Computed values

With PBEsol, we obtain for K6OTe2 (P-3m1) a heat of formation of -1.05 eV/atom.